First-principles data

| Compound | Space group | System | Theory | Result |
|---|---|---|---|---|
| Mg4Ag3Au2 | C2/m, no. 12 | - | r²SCAN | electric field gradient (EFG) Vzz at gold nuclei -3.08 ×10²¹ V/m²; asymmetry parameter of the electric field gradient at Au 0.32; Au NQCC (absolute value) 40.7 MHz; max. NQR freq. (Au) 20.7 MHz |
| Sr6Cr2RuO12 | P-1 | - | r2SCAN + SOC | Cr orbital moment for magnetization along [1 0.07 −0.57] -0.045 Bohr magnetons; Ru orbital moment for magnetization along [1 0.07 −0.57] -0.007 Bohr magnetons; Cr orbital moment for magnetization along [0.10 1 0.34] -0.039 Bohr magnetons; Ru orbital moment for magnetization along [0.10 1 0.34] -0.011 Bohr magnetons |
| Hf2CoP2 | P6_3/mmc, no. 194 | - | r2SCAN + SOC | magneto-crystalline anisotropy energy density K_MCA 0.29 MJ/m³; anisotropy energy E_ani 0.14 meV per magnetic atom |
| YAlF6 | Fm-3m, no. 225 | Ti replacing Al (Ti_Al) | r2SCAN with HSE06 band edges | zero-phonon line (ZPL) for hole capture at q = 0 5.68 eV; PL band maximum ħω_max for radiative capture of a VBM hole in charge state 0 3.98 eV |
| Pa-3 PtAs2(110) with a Cmcm Sr3Sn2O7(100) overlayer | - | - | r2SCAN+rVV10 with HSE06 band edges | VBO (Sr3Sn2O7 relative to PtAs2) -2.59 eV; CBO (Sr3Sn2O7 relative to PtAs2) 0.89 eV |
| Ta4AuZnC2 | P-6m2, no. 187 | Mössbauer hyperfine parameters of 197Au | r²SCAN | quadrupole splitting (QS) at the Au site -4.40 mm/s; electric field gradient (EFG) Vzz at gold nuclei -41.5 ×10²¹ V/m²; asymmetry parameter of the electric field gradient at Au 0.00 |
| Sc3MnGa2 | Cmmm, no. 65 | - | r2SCAN + SOC | Mn orbital moment for magnetization along the a axis 0.013 Bohr magnetons; Mn orbital moment for magnetization along the b axis 0.012 Bohr magnetons |
| AgTeSeO6 | C2/c, no. 15 | - | r²SCAN | ħω_p 0.62 eV; root mean square (RMS) electron velocity on the Fermi surface 1.31 ×10⁵ m/s; product of electrical resistivity ρ and carrier mean free path λ 180 ×10⁻¹⁶ Ω m²; minimum plasma energy ħω_p 0.39 eV; highest plasma frequency ωp in any direction 0.75 eV; resistivity–mean free path product along the best axis 126 ×10⁻¹⁶ Ω m² |